r2SCAN predicts that Hf5GaSn3 (P63/mcm) has a colour CIELAB (L*) of 76, a colour CIELAB (a*) of -2, a colour CIELAB (b*) of 4 and a colour CIELAB (C*) of 4.
r2SCAN predicts that As$_2$Sc$_3$ (Pnma) has a colour CIELAB (L*) of 64, a colour CIELAB (a*) of -2, a colour CIELAB (b*) of -7 and a colour CIELAB (C*) of 7.
r2SCAN predicts that AsNb$_3$Te$_3$ (P6$_3$/m) has a colour CIELAB (L*) of 69, a colour CIELAB (a*) of -2, a colour CIELAB (b*) of 5 and a colour CIELAB (C*) of 5.
r2SCAN gives CaPd$_2$SrZn (Imm2) a colour CIELAB (L*) of 76, a colour CIELAB (a*) of -4, a colour CIELAB (b*) of 6 and a colour CIELAB (C*) of 7.